crystal; space group; system; theory; remark; result
ordered Mg0.125Zn0.875Se; F-43m, #216; Sb substituting for Zn (SbZn), an ordered alloy, on the 4b site with 4 Se neighbours at a mean 2.47 Å; r2SCAN with HSE06 band edges; -; q_max (stable charge states) 2 e
[Ce(C5H8NO2)(H2O)7]²⁺(aq); -; "tricapped trigonal prismatic, doublet, ligand bound by 1 amine N and 1 carboxyl O; ligand, in any protonation state: L-prolinate"; ωB97M-V/SMD//B3LYP-D4 with no outer waters; -; "intrinsic atomic orbital partial charge on cerium 1.44 e; intrinsic atomic orbital charge on the L-prolinate ligand -0.51 e; average IAO charge per water ligand 0.15 e; IAO charge on the most positive H 0.426 e; spin population ρ_s(Ce) 1.01"
amorphous Ga2O3; -; Ga atom (bonded to 4 O at 1.84 to 1.90 Å), defect-free, quenched sample 6; r2SCAN with semicore states; "such values missed their lab check; a learned potential made the glass"; ⁷¹Ga NMR quadrupolar coupling parameter C_Q -20.0 MHz
cleavage of the Si–N bond of the silicon nitride cluster model Si(OH)3-NH2 by HF in aqueous solution; -; 6 further explicit waters, etchant at 1 mol/L, associative path; ωB97M-V/SMD//B3LYP-D4; this method missed its lab check; "E_elec(RC) rel. to isolated reactants -88.6 kJ mol⁻¹; electronic energy of the first saddle point (Si–F bond formation) measured from the separated reactants -64.5 kJ mol⁻¹; electronic energy of the adduct intermediate relative to the separated reactants -126.8 kJ mol⁻¹; electronic energy of TS2 (Si-N bond cleavage and H transfer) relative to the separated reactants -99.7 kJ mol⁻¹; electronic energy of the product complex relative to the isolated reactants -131.9 kJ mol⁻¹"
Ta24Ti36N40 as a non-crystalline solid; -; melt-quenched; r2SCAN on PBEsol geometries; a learned potential made the glass; "approximate Ta contribution to the projected density of states at the Fermi level 36 %; approximate Ti contribution to the projected density of states at the Fermi level 58 %; approximate N contribution to the projected density of states at the Fermi level 7 %"
NiCl2(10-14) surface; -; "top Ni atom (originally bonded to 5 Cl) carrying 2 acnac (the surface has 2 Cl fewer; acnac = 4-iminopent-2-en-2-olate), 1.44 nm² cell"; r2SCAN+rVV10; -; "net Bader charge on the Ni atom 1.19 e; Σq_Bader over the ligands -0.99 e; outward shift of the Ni atom 0.33 angstrom; shortest Ni-surface bond distance, d_min 2.40 angstrom; number of surface bonds retained by the Ni atom 3"
gas-phase ligand exchange Ni(CH2CHCH2)Cp + Al(N(CH3)2)3 → Ni(N(CH3)2)Cp + Al(CH2CHCH2)(N(CH3)2)2; -; -; PW6B95-D3(BJ)//ωB97X-D3(BJ); not checked against measurements; enthalpy change of the reaction at 298 K 113.5 kJ mol⁻¹
WSe2 in the monolayer limit; -; one impact of a neutral 25 eV Kr atom, incident along the normal, aimed at a point 0.1 Å from the highest W atom, on a line that passes 1.84 Å from Se at the top and 1.87 Å from Se at the top, slab at 0 K, depths below the host's highest atom, negative above it; r2SCAN molecular dynamics; one trajectory, not a mean; "depth of the impinging particle after 1.3 fs of simulation time -3.55 angstrom; depth of the impinging particle after 9.8 fs of simulation time -2.90 angstrom; depth of the impinging particle after 18.5 fs of simulation time -2.25 angstrom; depth of the impinging particle after 27.5 fs of simulation time -1.61 angstrom; depth of the impinging particle after 38 fs of simulation time -0.98 angstrom; depth of the impinging particle after 40.7 fs of simulation time -0.86 angstrom"
(110) face of tungsten, initially clean, with 14.2 O per nm² added; -; one impact of a neutral 15 eV Ar atom, incident along the normal, on a line that passes 1.43 Å from O 1.2 Å above the top and 1.75 Å from O 1.2 Å above the top, slab at 0 K, depths below the host's highest atom, negative above it; r2SCAN molecular dynamics; one trajectory, not a mean; "distance from the projectile to the nearest atom at 1.3 fs 3.36 angstrom; distance from the projectile to the nearest atom at 8.9 fs 2.79 angstrom; distance from the projectile to the nearest atom at 16.6 fs 2.28 angstrom; distance from the projectile to the nearest atom at 26.2 fs 1.96 angstrom; distance from the projectile to the nearest atom at 43.8 fs 1.99 angstrom; distance from the projectile to the nearest atom at 45.7 fs 2.00 angstrom"
monoclinic hafnium dioxide; P21/c, #14; N-Nb pair (N_i–Nb_Hf), in its lowest form at each charge; DD-r2SCAN; "the pair may not be bound; the supercell may bias an open shell's anisotropy; not checked against measurements"; "strain derivative of the defect formation energy, dE_f/dε, for biaxial tension in the (001) plane, q = +3, E_F at the VBM -21 meV/%; ∂E_form/∂ε for [100] uniaxial loading with free lateral relaxation, tensile strain positive, charge +3, Fermi energy at the VBM 83 meV/%"
amorphous In-Ga-Zn oxide (In:Ga:Zn = 4:1:1); -; "O atom (bonded to 3 In and 1 Ga; 3.14 Å from the defect) at an O vacancy holding one H (charge +1; as H on metal; the missing O was bonded to 2 In and 1 Ga; nearest metals Ga at 1.7 Å, In at 2.4 Å, In at 2.6 Å, In at 3.3 Å and In at 3.6 Å)"; LAK on r2SCAN geometries; "such values missed their lab check; a learned potential made the glass; the sign means little, as η is near 1"; ¹⁷O QCC (C_Q) -1.85 MHz
zinc-blende gallium(III) arsenide; -; vacancy-As pair (VGa–AsGa), charge -2, spin 1/2, about Cs symmetry, nucleus: Ga with 4 As at 2.45 to 2.46 Å, 10.23 Å from the atom with the most spin, mean of 2 alike; HSE06; the isotropic part lacks core polarization; "⁶⁹Ga principal hyperfine coupling constant (smallest in magnitude) 47.9 MHz; ⁶⁹Ga principal hyperfine coupling constant (second largest in magnitude) 48.2 MHz; ⁶⁹Ga principal hyperfine coupling constant (largest in magnitude) 52.0 MHz"
α-cristobalite SiO2(101) with 4.9 single silanols per nm²; -; "reaction Zn-O-H* + InMe3 → Zn-O-InMe2* + CH4 (next cycle's ligand exchange; following O-H* + ZnMe2 → O-ZnMe* + CH4 and then O-ZnMe* + H2O → O-Zn(OH)* + CH4; the grafted Zn is bonded to one O and one OH of the surface), 1.63 nm² cell"; rev-vdW-DF2//r2SCAN+rVV10; not checked against measurements; binding energy of the reactant to the surface (negative if bound) -0.85 eV
2H-aluminum nitride; -; O substituting for N (ON), net spin 1 μB at charge 0 and 0 μB at charge -1; r2SCAN; "one charge is never the lowest (negative U); one vibration describes it poorly; such values missed their lab check"; "S_HR in charge state 0, from the geometry of charge state -1 37; accepting-mode phonon energy ħΩ for charge state 0, along the 0/-1 configuration coordinate 38 meV; accepting-mode phonon energy ħΩ for charge state -1, along the 0/-1 configuration coordinate 38 meV; emission FWHM at 0 K for hole capture in charge state -1 0.56 eV"
initially bare InP(110), after adsorbing 12.2 O per nm²; -; reaction O(g) → O(surface), 1.47 nm² cell; HSE06//r2SCAN+rVV10; "r2SCAN+rVV10 missed its lab check on metals; a rebuilt layer, which a real surface needn't reach"; avg. reaction energy, zero to current coverage -5.66 eV
a-InGaZnO (In:Ga:Zn = 2:3:1); -; In atom (bonded to 5 O at 2.11 to 2.26 Å), defect-free, quenched sample 6; LAK on r2SCAN geometries; "such values missed their lab check, which had only other elements; a learned potential made the glass; the sign means little, as η is near 1"; QCC C_Q for In-115 155 MHz
diamond cubic silicon; -; N-Bi pair (N_i–Bi_Si), charge +1, spin 1/2, about Cs symmetry, nucleus: Si with 1 N at 1.73 Å and 3 Si at 2.30 to 2.56 Å, with the most spin; HSE06; "sensitive to the k-mesh; the isotropic part lacks core polarization"; "²⁹Si principal hyperfine coupling constant (smallest in magnitude) -73.2 MHz; ²⁹Si A-tensor principal component of second-largest magnitude -74.4 MHz; largest-magnitude principal value of the ²⁹Si hyperfine tensor -198 MHz"
rutile stannic oxide; -; Zn substituting for Sn (ZnSn), charge +1, spin 3/2, about Cs symmetry; DD-PBE0 on HSE06 geometries; a lower, rearranged state exists; "total spin population on the O atoms 3.05 electrons; total spin population on the Sn atoms -0.04 electrons; total spin population on the Zn atoms 0.00 electrons"
a shorted capacitor of polar (Pca21) Hf0.5Zr0.5O2 (001) between Si-ended CoSi2(001) electrodes; -; 8 cation planes thick, ordered alloy, fluorite-type CoSi2 strained to fit the film, abrupt single-domain model, polarization counted from cubic fluorite, with 1/2 N added for each outermost cation at its top interface; RPBE on r2SCAN+rVV10 geometries; "not checked against measurements; the electrode is strained by up to 5.1%; such voltages were far off in lab checks, mostly with the wrong sign"; built-in voltage V_bi (top minus bottom electron barrier, D = 0) -0.37 V
bare rutile TiO2(110); -; ordered monolayer of the amine C10H6F17N (R-NH2 → RNH2*, R = 1H,1H,2H,2H-perfluorodecyl); rev-vdW-DF2; "not checked against measurements; sensitive to the slab's thickness; a small difference, which magnifies errors"; "reaction energy ΔE_r per molecule inserted into the monolayer (from 2.09 to 2.61 molecules/nm², negative if downhill) -2.0 eV; reaction energy ΔE_r per molecule inserted into the monolayer (from 2.61 to 3.49 molecules/nm², negative if downhill) -1.2 eV"
Cd; P63/mmc; cleavage on the (10-10) plane, cut between atomic planes 1.71 Å apart; r2SCAN+rVV10 on r2SCAN geometries; not checked against measurements; "unrelaxed work of separation (both surfaces combined) 1.757 J/m²; rigid-block cohesive strength estimated at the separation of maximum traction in r2SCAN 10.6 GPa"
Mo; Im-3m; free-standing 1.18 nm thick (111) film, 13 atomic layers, with 5.8 H atoms/nm² adsorbed in an ordered layer on the top face, 300 K, current along [10-1]; RPBE on rescaled r2SCAN geometries; not checked against measurements; "G_ball/W (ΔE_F = -0.2 eV) 7.05 G₀/nm; G_ball/W (ΔE_F = -0.1 eV) 6.57 G₀/nm; G_ball/W (ΔE_F = +0.1 eV) 6.26 G₀/nm; G_ball/W (ΔE_F = +0.2 eV) 5.45 G₀/nm"
transition state for diffusion of C into the Si-terminated C49-TiSi2(021) surface; -; axes a < c < b, 1.2 C atoms/nm², between its most stable site on the surface and that up to 2.37 Å deep; rev-vdW-DF2; the real surface would probably be partly covered by its own adatoms; "largest host-lattice atomic displacement u_max 0.19 angstrom; host deformation energy 0.18 eV"
2×1-reconstructed Ge(001), otherwise H-terminated; -; "reaction SiH2Cl* + H* → SiH2* + HCl(g) (elimination from an adsorbed fragment; the group's Cl leaves with the other site's H) at the two atoms of one dimer (Ge-SiH2Cl and Ge-H), 2.56 nm² cell"; r2SCAN+rVV10; -; "TS distance between the Cl and H atoms that become bonded 1.35 angstrom; d(Si–Cl) at the TS (bond cleaved) 2.95 angstrom; d(Ge–H) at the TS (bond cleaved) 2.34 angstrom; lower bound on ν_imag at the transition state 153 1/cm"
Cu(dmap) adsorbed on Al-terminated θ-CuAl2(001) precovered with 10.9 O per nm²; -; 1.83 nm² cell, dmap: 1-dimethylamino-2-propoxide; RPBE//rev-vdW-DF2; "the same calculation in rev-vdW-DF2 missed its lab check on clean surfaces; the surface itself rearranges; the layer rearranges into a lower form than its reference; the clean surface's cell may differ in width; it binds differently on the clean surface"; adsorption energy relative to that on the clean surface (positive = destabilized) 0.01 eV
magnesia; Fm-3m, #225; vacancy-Ti pair (VMg–TiMg), charge -2, spin 1, about C2v symmetry, nucleus: O with 4 Mg at 1.98 to 2.06 Å and 1 Ti at 2.09 Å, 2.09 Å from the atom with the most spin, mean of 2 alike; PBEsol on HSE06 geometries; -; "isotropic ¹⁷O hyperfine constant A_iso 1.86 MHz; A_dip(¹⁷O) (A∥ = A_iso + 2A_dip) -2.44 MHz; nuclear quadrupole coupling constant of ¹⁷O 0.89 MHz; atomic spin population (Voronoi partitioning) 0.035 electrons"
amorphous ZrSiO4; -; reaction Si-O + H2 → Si-H + H-O of one molecule with one Si-O bond, mean over 3 typical bonds; r2SCAN on r2SCAN+rVV10 geometries; "barely checked against measurements; a learned potential made the glass; probably about 0.2 eV too low, to judge by coupled cluster on molecules; the search is unsure in glasses with a metal; at some sites the attacked bond doesn't fully break"; TS energy (relative to the isolated molecule and bare glass) 2.58 eV
V_N–Cl complex near the Si(001)/Si3N4 interface; -; 0.1 Å into the Si from interface 1; HSE06; "one site in one model; this method missed its lab check"; Fermi-contact term A_iso for Si-29, atom of highest spin density, q = -1 -298.2 MHz
SnF4(001); -; reaction Sn* + CH3CN(g) → Sn(CH3CN)* at a top Sn atom (originally bonded to 6 F), 1.65 nm² cell; RPBE//r2SCAN+rVV10; not checked against measurements; ligand-uptake reaction energy -0.70 eV
titanium mononitride; Fm-3m, #225; ordered alloy with Ir substituting for 1 of 8 Ti atoms, neutral Ti7IrN8 cell of symmetry Fm-3m, in tension along [100], other stresses relaxed; r2SCAN; -; lateral strain ε_lat normal to the plane containing the load axis and [010] at 27.5% longitudinal tensile strain -4.2 %
polar orthorhombic Hf0.5Zr0.5O2 (space group Pca2_1) with 6.25% of the cations replaced by Mg and 6.25% by W; -; stress-free, one quasi-random Hf14Zr14Mg2W2O64 cell, single domain, axis 1 the long one and 3 along the polarization as counted from fluorite; HSE06; not checked against measurements; "elastic stiffness C11 293 GPa; elastic stiffness C22 382 GPa; elastic stiffness C33 380 GPa; elastic stiffness C23 119 GPa; elastic stiffness C13 75 GPa; elastic stiffness C12 110 GPa"
C; Fd-3m; Mg on C's site next to Si on C's site, charge +1, spin 1/2, about Cs symmetry; DD-PBE0 on HSE06 geometries; probably depends on the cell's size; "total spin population on the C atoms 0.98 electrons; total spin population on the Mg atoms 0.02 electrons; total spin population on the Si atoms 0.00 electrons"